Relaxed structures from a DFT study of an extra Ar atom in amorphous Ru50Ta50

They can include metastable forms, forms that only their symmetry keeps from distorting, and reference structures, such as a clean host or a free molecule. Many lattices were held, and may come from another functional. Learned potentials proposed many of the starting structures, and made any amorphous part.

A cell of the glass with one added Ar atom (1 Ar, 50 Ru and 50 Ta atoms), relaxed in r2SCAN:
101
Lattice="11.4335 -0.0151 0.0539 -0.0152 12.0234 -0.1531 0.0526 -0.1505 11.7445" pbc="T T T"
Ta 8.099 1.284 0.205
Ru 5.705 0.295 0.376
Ta 3.489 10.977 0.407
Ru 1.924 8.468 0.519
Ru 8.151 10.722 0.486
Ru 3.576 2.112 0.629
Ru 11.368 6.4 0.703
Ta 10.053 8.831 0.827
Ru 7.285 8.187 0.973
Ru 0.751 10.654 1.018
Ru 4.16 5.023 1.088
Ta 4.384 8.041 1.157
Ta 10.224 -0.017 1.567
Ru 0.621 2.115 1.676
Ta 8.957 6.209 1.92
Ru 9.107 2.857 1.977
Ru 6.2 6.094 2.113
Ta 2.187 6.2 2.094
Ta 6.004 2.208 2.336
Ta 5.928 10.579 2.327
Ta 11.382 4.425 2.455
Ru 3.194 9.939 2.66
Ta 2.921 3.276 2.822
Ru 4.165 0.541 2.967
Ta 0.749 8.704 2.98
Ta 8.735 9.371 2.99
Ta 1.545 0.143 3.071
Ru 8.067 0.127 3.061
Ru 5.605 8.266 3.447
Ta 7.127 4.401 3.58
Ru 10.335 7.1 3.612
Ru 10.762 10.937 3.683
Ta 10.349 1.655 3.889
Ta 4.454 5.768 3.947
Ru 1.272 5.662 4.347
Ru 9.851 4.417 4.367
Ru 3.109 7.909 4.359
Ru 0.952 2.858 4.546
Ru 7.993 2.256 4.686
Ru 5.154 2.87 4.722
Ta 7.683 7.029 4.655
Ta 6.05 0.439 4.84
Ru 7.16 9.996 4.77
Ru 4.371 10.521 5.099
Ta 3.022 1.183 5.232
Ta 1.849 10.173 5.163
Ta 8.796 11.88 5.505
Ta 10.347 9.239 5.606
Ru 2.965 4.034 5.654
Ru 0.88 7.784 5.984
Ru 9.783 6.446 6.092
Ta 5.409 8.218 6.09
Ta 0.232 0.292 6.16
Ta 8.076 4.47 6.207
Ru 5.625 5.355 6.184
Ru 10.103 2.464 6.456
Ta 3.03 6.349 6.493
Ta 0.314 4.713 6.699
Ru 8.054 8.652 6.86
Ru 4.828 0.857 7.165
Ta 7.208 2.004 7.214
Ru 1.722 2.181 7.154
Ru 3.307 8.972 7.295
Ta 6.654 11.017 7.403
Ta 4.489 3.409 7.544
Ta 2.751 11.596 7.612
Ta 0.672 9.729 7.849
Ta 7.322 6.617 7.987
Ru 9.713 10.364 8.073
Ta 10.341 7.391 8.203
Ta 9.459 0.861 8.421
Ru 2.316 4.509 8.573
Ta 9.368 4.564 8.639
Ru 4.537 6.365 8.616
Ru 1.705 7.177 8.565
Ru 5.942 8.801 8.74
Ru 0.484 0.287 8.829
Ru 6.52 4.196 8.755
Ta 0.222 2.876 9.102
Ru 2.987 1.868 9.421
Ru 4.53 11.115 9.455
Ta 5.63 1.435 9.708
Ru 7.45 11.531 9.729
Ru 8.364 2.541 9.81
Ru 0.097 5.402 9.767
Ta 8.327 8.857 9.882
Ta 3.586 8.607 9.986
Ru 1.768 10.401 10.195
Ta 4.304 4.011 10.379
Ta 0.257 8.184 10.426
Ta 10.351 10.954 10.523
Ru 9.226 6.708 10.632
Ta 5.882 6.807 10.681
Ta 2.596 6.215 10.916
Ta 1.626 0.757 11.248
Ta 5.952 9.661 11.204
Ru 10.655 1.582 11.256
Ta 10.11 4.039 11.513
Ru 6.203 2.856 11.644
Ar 7.509 4.921 11.638
Ta 1.618 3.743 11.681

A cell of the glass with one added Ar atom (1 Ar, 50 Ru and 50 Ta atoms), relaxed in r2SCAN:
101
Lattice="11.4335 -0.0151 0.0539 -0.0152 12.0234 -0.1531 0.0526 -0.1505 11.7445" pbc="T T T"
Ru 5.702 0.301 0.36
Ru 2.101 8.481 0.409
Ta 3.447 11.011 0.352
Ru 3.457 2.02 0.484
Ru 8.094 10.95 0.564
Ru 11.408 6.315 0.754
Ru 0.707 10.687 0.825
Ru 4.226 4.965 1.037
Ru 7.336 8.223 1.032
Ta 9.819 9.01 1.091
Ta 4.393 7.962 1.296
Ta 10.214 0.222 1.376
Ta 5.704 2.874 1.456
Ru 0.59 2.167 1.583
Ta 8.914 6.009 1.821
Ru 9.264 2.972 1.853
Ru 6.409 5.853 1.986
Ta 2.252 6.134 2.064
Ta 0.05 4.385 2.44
Ta 5.774 10.496 2.37
Ru 7.265 1.062 2.499
Ru 3.294 10.066 2.711
Ru 4.389 0.727 2.784
Ta 2.912 3.19 2.782
Ar 0.877 8.504 2.847
Ta 1.625 0.222 2.862
Ta 8.431 10.944 3.152
Ru 5.863 8.026 3.391
Ru 8.931 8.324 3.404
Ta 7.343 4.009 3.472
Ru 10.87 10.967 3.634
Ta 10.3 1.545 3.896
Ta 4.627 5.624 3.872
Ta 10.865 6.706 4.006
Ru 1.706 5.43 4.375
Ru 0.947 2.759 4.519
Ru 5.341 2.77 4.458
Ru 9.806 4.262 4.476
Ru 3.369 7.891 4.527
Ta 6.153 0.274 4.848
Ta 7.583 6.628 4.765
Ru 7.062 9.768 4.852
Ru 8.105 1.977 5.018
Ta 1.851 10.021 5.04
Ta 3.11 0.97 5.103
Ru 4.375 10.56 5.273
Ta 10.272 9.267 5.515
Ru 3.228 3.749 5.577
Ta 8.807 11.83 5.902
Ta 0.337 0.185 5.981
Ru 0.833 7.627 6.016
Ta 5.389 8.081 6.129
Ru 5.744 5.254 6.158
Ru 9.641 6.368 6.247
Ta 8.157 4.207 6.49
Ta 0.305 4.717 6.591
Ta 3.06 6.211 6.552
Ru 10.352 2.355 6.771
Ru 8.105 8.663 6.871
Ru 1.826 2.109 7.054
Ru 4.737 0.892 7.229
Ru 3.276 8.946 7.271
Ta 7.087 1.803 7.37
Ta 6.359 10.902 7.409
Ta 4.534 3.431 7.638
Ta 2.74 11.531 7.578
Ta 0.654 9.737 7.735
Ta 7.283 6.648 8.004
Ru 9.672 10.31 8.117
Ta 10.389 7.563 8.237
Ru 2.275 4.546 8.484
Ru 1.761 7.31 8.645
Ru 0.433 0.317 8.702
Ru 4.579 6.332 8.656
Ta 9.245 0.626 8.766
Ru 6.556 4.282 8.829
Ta 9.473 5.02 8.818
Ru 6.03 8.796 8.823
Ta 0.221 2.936 9.024
Ru 3.02 1.926 9.396
Ru 8.622 2.846 9.371
Ru 4.522 11.205 9.541
Ru 7.313 11.399 9.745
Ru 0.176 5.517 9.819
Ta 5.681 1.639 9.972
Ta 3.76 8.509 10.039
Ta 8.373 8.819 10.031
Ru 1.793 10.202 9.979
Ta 4.417 4.063 10.407
Ta 10.415 10.855 10.531
Ta 0.167 8.165 10.58
Ta 2.657 6.17 10.856
Ta 6.174 6.542 10.919
Ru 9.159 6.623 10.904
Ta 1.546 0.638 11.085
Ru 10.627 1.641 11.083
Ta 5.989 9.599 11.315
Ru 7.251 4.06 11.482
Ta 8.062 1.437 11.64
Ta 1.669 3.733 11.573
Ta 10.041 4.099 11.553

A cell of the glass with one added Ar atom (1 Ar, 50 Ru and 50 Ta atoms), relaxed in r2SCAN:
101
Lattice="11.7462 -0.0309 0.1008 -0.0328 11.5284 0.1656 0.1004 0.1648 11.9206" pbc="T T T"
Ta 10.114 0.98 0.193
Ta 1.014 11.05 0.248
Ta 3.529 4.202 0.431
Ru 8.515 7.553 0.372
Ta 6.144 5.835 0.612
Ru 1.73 2.146 0.703
Ta 10.314 5.738 0.704
Ru 8.558 3.462 0.93
Ru 4.48 1.397 1.11
Ru 10.284 9.918 1.101
Ru 11.427 3.514 1.169
Ta 3.622 7.461 1.304
Ta 7.237 1.053 1.415
Ru 0.248 7.589 1.781
Ru 7.699 10.017 1.786
Ru 5.927 3.557 1.944
Ta 5.034 10.528 2.17
Ru 11.54 0.779 2.269
Ta 1.47 5.208 2.446
Ru 2.637 9.547 2.385
Ru 6.494 7.706 2.479
Ta 2.475 0.57 2.73
Ta 7.962 5.135 2.761
Ta 9.43 7.989 2.8
Ru 3.272 3.258 2.863
Ta 0.206 9.887 2.971
Ta 9.923 2.752 3.055
Ta 4.601 5.562 3.105
Ru 10.628 5.338 3.269
Ta 9.317 11.231 3.365
Ta 5.125 1.571 3.665
Ru 2.617 7.184 3.738
Ru 7.691 2.149 3.778
Ru 0.541 2.957 3.789
Ru 6.648 11.183 4.213
Ta 0.093 7.471 4.449
Ta 4.91 8.507 4.451
Ru 5.762 3.972 4.625
Ta 0.177 0.419 4.808
Ru 3.912 10.901 4.808
Ta 6.942 6.403 4.904
Ru 2.619 1.806 5.013
Ru 2.31 4.601 4.98
Ta 7.917 9.118 4.973
Ru 1.803 9.463 5.018
Ru 9.386 6.985 5.308
Ru 8.59 4.345 5.369
Ru 10.573 9.603 5.419
Ta 11.475 4.795 5.614
Ru 4.477 6.328 5.715
Ru 8.862 0.138 5.773
Ta 9.971 2.356 6.041
Ta 6.96 2.209 6.274
Ta 2.089 6.774 6.388
Ru 4.652 1.285 6.453
Ta 6.065 10.675 6.628
Ta 3.922 3.845 6.709
Ta 0.93 2.437 6.827
Ru 2.282 11.322 6.903
Ru 6.378 4.798 7.054
Ta 6.51 7.909 7.154
Ta 3.602 9.081 7.216
Ta 0.54 9.198 7.211
Ru 11.416 6.644 7.327
Ru 11.319 11.505 7.597
Ta 8.548 5.914 7.686
Ta 8.942 10.149 7.891
Ru 1.587 4.761 7.967
Ru 7.485 0.582 8.314
Ru 2.838 2.067 8.295
Ta 10.717 4.071 8.287
Ta 4.312 6.382 8.314
Ru 8.222 3.373 8.498
Ta 5.577 2.494 8.809
Ta 9.891 1.232 8.95
Ar 9.74 7.939 8.893
Ru 4.384 11.383 8.884
Ru 6.569 9.666 9.13
Ta 1.793 7.321 9.296
Ta 1.888 10.739 9.37
Ru 6.313 5.178 9.583
Ru 3.799 4.173 9.67
Ta 4.282 8.945 9.949
Ru 0.623 1.348 9.996
Ru 11.413 5.872 10.026
Ta 7.259 7.499 10.026
Ru 10.944 10.537 10.196
Ta 1.254 3.898 10.415
Ta 8.563 5.008 10.64
Ru 10.371 3.289 10.663
Ta 5.955 0.216 10.845
Ta 3.357 1.628 10.756
Ru 8.015 1.817 10.753
Ru 4.242 6.638 10.928
Ta 8.569 10.442 10.948
Ta 11.323 8.343 11.289
Ta 6.018 3.205 11.371
Ru 2.064 8.65 11.483
Ru 3.722 10.669 11.823
Ru 1.67 6.02 11.911
Ta 6.156 8.963 12.059

A cell of the glass after its guest was taken out (50 Ru and 50 Ta atoms), relaxed in r2SCAN:
100
Lattice="11.7462 -0.0309 0.1008 -0.0328 11.5284 0.1656 0.1004 0.1648 11.9206" pbc="T T T"
Ta 9.715 0.118 0.329
Ta 3.586 4.215 0.404
Ru 8.405 7.504 0.385
Ru 10.527 9.198 0.537
Ta 6.181 5.878 0.551
Ta 10.721 6.378 0.708
Ru 1.605 2.596 0.861
Ru 4.338 1.453 1.104
Ru 8.738 2.883 1.063
Ta 3.364 7.698 1.119
Ru 11.162 4.051 1.252
Ta 7.013 0.949 1.514
Ru 7.94 10.094 1.766
Ru 5.961 3.56 1.891
Ru 11.299 1.109 2.123
Ru 0.62 7.701 2.057
Ta 4.897 10.525 2.181
Ta 8.146 5.054 2.397
Ta 1.497 5.316 2.515
Ru 6.558 7.719 2.51
Ru 2.532 9.635 2.548
Ta 2.393 0.698 2.644
Ta 11.721 10.144 2.624
Ta 9.383 8.048 2.826
Ru 3.354 3.428 2.928
Ta 4.623 5.735 3.073
Ta 9.294 0.042 3.363
Ta 10.03 3.056 3.413
Ru 10.479 5.748 3.45
Ru 0.653 3.048 3.714
Ta 5.046 1.679 3.753
Ru 7.718 2.203 3.76
Ru 2.69 7.259 3.866
Ru 6.525 11.231 4.221
Ta 4.948 8.521 4.446
Ru 5.918 4.13 4.541
Ta 0.07 7.694 4.545
Ta 0.314 0.493 4.699
Ta 7.165 6.414 4.716
Ru 3.815 10.924 4.817
Ta 7.872 9.188 4.855
Ru 2.707 1.893 5.058
Ru 2.209 4.726 5.06
Ru 1.685 9.543 5.101
Ru 10.515 9.81 5.223
Ru 8.674 4.397 5.427
Ta 11.325 4.921 5.799
Ru 4.54 6.37 5.763
Ru 9.394 7.237 5.758
Ru 8.625 11.523 6.104
Ta 6.948 2.234 6.22
Ta 9.899 2.219 6.182
Ru 4.735 1.163 6.464
Ta 4.095 3.862 6.543
Ta 2.067 6.842 6.512
Ta 6.086 10.543 6.632
Ta 0.982 2.595 6.718
Ru 2.152 11.389 7.026
Ru 11.145 0.11 7.145
Ru 6.483 4.795 7.089
Ta 6.608 7.761 7.084
Ta 3.525 9.121 7.29
Ta 0.341 9.227 7.299
Ru 11.395 6.674 7.78
Ta 9.055 9.317 7.769
Ta 8.831 5.938 7.917
Ru 1.673 4.812 8.031
Ru 3.035 2.152 8.136
Ru 7.397 0.427 8.349
Ta 4.383 6.422 8.383
Ru 8.378 3.228 8.476
Ta 10.762 3.782 8.512
Ta 5.704 2.435 8.784
Ru 4.362 11.343 8.875
Ru 6.351 9.475 9.024
Ta 9.775 0.91 9.069
Ru 0.701 1.315 9.149
Ta 1.71 7.479 9.491
Ta 1.94 10.64 9.46
Ru 3.977 4.18 9.6
Ru 6.59 5.154 9.689
Ru 11.076 10.304 9.942
Ta 7.454 7.421 9.97
Ta 10.384 7.853 9.999
Ru 11.427 5.525 10.242
Ta 4.148 8.915 10.169
Ta 1.439 3.635 10.348
Ta 8.454 10.145 10.626
Ta 3.494 1.654 10.686
Ru 8.062 1.71 10.749
Ta 8.94 4.732 10.982
Ru 4.381 6.562 10.962
Ta 5.884 11.637 11.052
Ru 10.908 2.459 11.251
Ta 6.143 3.183 11.357
Ru 1.347 8.889 11.541
Ta 0.962 0.43 11.704
Ru 1.764 6.007 11.913
Ru 3.425 10.685 11.897
Ta 6.172 8.955 12.089

A cell of the glass with one added Ar atom (1 Ar, 50 Ru and 50 Ta atoms), relaxed in r2SCAN:
101
Lattice="11.7586 0.2087 -0.0592 0.2053 11.7459 -0.09 -0.057 -0.0901 11.7183" pbc="T T T"
Ta 6.18 9.293 -0.059
Ta 3.026 8.187 -0.007
Ta 8.713 10.897 -0.027
Ru 1.816 1.879 0.058
Ar 9.121 1.565 0.195
Ta 2.663 4.763 0.237
Ru 4.175 0.448 0.51
Ru 11.36 0.522 1
Ta 6.185 2.076 0.968
Ru 10.465 4.278 1.089
Ta 6.909 6.796 1.155
Ta 11.114 9.59 1.19
Ru 10.051 6.86 1.39
Ru 4.091 9.954 1.564
Ru 5.093 4.622 1.737
Ta 0.896 6.402 1.728
Ru 6.762 11.172 1.653
Ta 3.523 2.557 2.045
Ta 8.068 4.401 1.963
Ta 0.612 2.743 2.123
Ta 8.445 8.91 2.097
Ru 2.115 0.187 2.227
Ru 1.63 9.024 2.389
Ta 3.835 6.959 2.5
Ru 9.474 11.091 2.68
Ta 9.803 2.082 2.758
Ru 2.359 4.567 3.038
Ru 7.421 1.464 3.203
Ta 5.776 9.04 3.175
Ta 0.248 11.235 3.349
Ta 4.84 0.452 3.588
Ta 10.785 5.084 3.603
Ru 11.196 8.024 3.561
Ru 8.787 6.689 3.707
Ta 5.817 3.288 3.761
Ta 6.286 6.201 4.035
Ta 3.095 10.124 4.176
Ru 7.454 10.842 4.269
Ta 1.971 1.603 4.367
Ru 8.533 3.764 4.515
Ta 1.6 6.632 4.534
Ru 4.137 5.402 4.721
Ru 11.145 2 4.77
Ta 9.25 8.884 5.065
Ru 10.358 11.124 5.274
Ru 3.81 2.846 5.385
Ru 1.083 4.102 5.392
Ru 6.849 8.234 5.474
Ta 0.762 9.126 5.545
Ta 8.534 1.296 5.622
Ru 5.29 10.326 5.577
Ta 4.085 7.878 5.703
Ru 1.109 11.602 5.948
Ta 8.27 5.74 6.125
Ru 6.014 1.2 6.182
Ta 10.9 6.814 6.21
Ta 10.462 3.825 6.392
Ta 3.418 0.43 6.495
Ta 5.945 3.842 6.683
Ru 7.916 10.613 6.849
Ta 2.909 5.044 7.029
Ru 5.626 6.318 7.083
Ru 1.648 7.425 7.163
Ru 10.667 1.139 7.348
Ta 1.299 2.306 7.4
Ru 3.268 9.869 7.408
Ru 8.347 2.875 7.604
Ta 8.44 7.942 7.74
Ta 10.564 9.927 7.676
Ru 5.886 8.915 7.899
Ru 4.097 2.498 8.047
Ru 0.477 5.095 8.015
Ta 5.735 11.373 8.207
Ru 1.168 11.286 8.413
Ta 9.714 5.617 8.65
Ta 8.593 0.408 8.683
Ta 3.938 7.573 8.743
Ru 7.25 5.007 8.772
Ru 10.888 3.248 8.946
Ru 11.231 7.609 8.904
Ta 1.466 8.993 9.269
Ta 6.296 2.275 9.374
Ta 4.596 4.773 9.369
Ru 7.935 9.773 9.528
Ru 1.941 3.375 9.584
Ta 3.056 0.702 9.675
Ru 2.111 6.207 9.728
Ta 6.637 7.105 9.864
Ta 11.717 1.188 10.094
Ru 4.056 9.96 10.149
Ru 10.974 10.328 10.274
Ta 8.868 3.396 10.373
Ru 6.183 0.14 10.651
Ta 11.696 5.229 10.768
Ta 9.339 8.109 10.876
Ru 4.157 2.847 11.035
Ru 8.752 5.684 11.124
Ru 6.519 4.266 11.283
Ru 4.652 6.372 11.365
Ru 0.416 7.657 11.397
Ta 1.786 10.702 11.603

A cell of the glass with one added Ar atom (1 Ar, 50 Ru and 50 Ta atoms), relaxed in r2SCAN:
101
Lattice="11.7586 0.2087 -0.0592 0.2053 11.7459 -0.09 -0.057 -0.0901 11.7183" pbc="T T T"
Ta 3.093 8.181 -0.045
Ta 8.814 11.154 0.048
Ta 2.739 4.878 0.21
Ru 4.197 0.421 0.509
Ta 6.198 2.092 0.896
Ru 11.2 0.468 1.033
Ru 10.477 4.067 1.005
Ta 6.967 6.765 1.09
Ru 10.087 6.757 1.341
Ta 11.075 9.549 1.344
Ru 4.067 9.91 1.517
Ru 5.125 4.611 1.65
Ru 6.715 11.079 1.642
Ta 0.953 6.374 1.724
Ta 3.492 2.5 1.923
Ta 8.126 4.38 1.917
Ta 0.645 2.666 2.107
Ru 2.062 0.116 2.229
Ta 8.386 8.85 2.183
Ta 3.844 6.934 2.434
Ru 1.66 8.959 2.493
Ta 9.838 2.037 2.626
Ru 9.448 11.023 2.736
Ru 7.486 1.458 2.966
Ru 2.389 4.513 2.989
Ta 5.718 9.075 3.171
Ru 11.228 7.895 3.544
Ta 0.196 11.272 3.47
Ta 4.818 0.47 3.566
Ta 10.81 4.972 3.577
Ta 5.845 3.267 3.672
Ru 8.852 6.638 3.686
Ta 6.339 6.205 3.957
Ta 3.05 10.22 4.207
Ru 7.401 10.913 4.25
Ta 1.957 1.584 4.353
Ru 8.521 3.78 4.459
Ta 1.644 6.576 4.538
Ru 4.193 5.422 4.651
Ru 11.157 2.045 4.813
Ta 9.361 8.949 5.019
Ru 3.819 2.865 5.309
Ru 1.101 4.124 5.389
Ru 6.933 8.263 5.378
Ru 10.36 11.264 5.406
Ta 8.498 1.344 5.455
Ta 0.783 9.147 5.548
Ru 5.32 10.309 5.597
Ta 4.096 7.92 5.68
Ru 6.002 1.179 6.08
Ta 8.297 5.764 6.081
Ta 10.938 6.829 6.169
Ru 1.091 11.595 6.152
Ta 3.455 0.477 6.465
Ta 10.497 3.848 6.552
Ta 5.92 3.858 6.558
Ru 7.892 10.601 6.787
Ta 2.964 5.096 6.996
Ru 5.645 6.348 6.997
Ru 1.693 7.437 7.132
Ta 1.379 2.344 7.332
Ru 8.232 2.859 7.376
Ru 3.248 9.93 7.386
Ru 10.709 1.362 7.513
Ta 8.517 8.071 7.676
Ta 10.614 10.145 7.727
Ru 5.963 8.908 7.879
Ru 4.243 2.472 7.986
Ru 0.462 5.13 7.977
Ta 5.782 11.388 8.192
Ta 8.496 0.433 8.635
Ru 7.343 5.005 8.631
Ta 9.74 5.85 8.635
Ta 4.005 7.61 8.738
Ru 1.248 11.625 8.739
Ru 11.323 7.75 8.859
Ru 2.351 3.753 9.239
Ta 1.541 9.134 9.171
Ta 4.736 4.824 9.308
Ta 6.382 2.328 9.4
Ru 7.993 9.799 9.556
Ta 3.275 0.723 9.693
Ta 9.221 3.261 9.685
Ru 2.083 6.386 9.742
Ta 6.765 7.069 9.774
Ru 4.16 9.991 10.127
Ta 10.866 0.812 10.264
Ar 0.138 3.002 10.392
Ru 10.877 10.181 10.358
Ru 6.265 0.153 10.701
Ta 11.579 5.728 10.813
Ru 8.842 5.448 11.036
Ta 9.251 8.079 10.994
Ru 4.1 2.902 11.065
Ru 6.629 4.217 11.196
Ru 4.764 6.378 11.287
Ru 0.484 7.879 11.414
Ru 1.705 1.441 11.625
Ru 8.626 1.878 11.635
Ta 6.246 9.184 11.6
Ta 1.772 10.637 11.612
